Computed values

## BN [F-43m], recoiling B atom, bonded to 4 N, 184-atom cell at 0 K, kicked about 3° off [-1-1-1], 68° from pointing at a bonded neighbour, on a line that passes 0.2 Å from the N atom 4.7 Å ahead, one trajectory after a recoil of 61.6 eV
r2SCAN molecular dynamics results
number of surviving B vacancies: 1
number of surviving N vacancies: 0.00
number of displaced atoms remaining (interstitial, off-site or antisite): 1
like-atom replacement count: 0.00
final displacement of the primary knock-on atom: 0.0 Å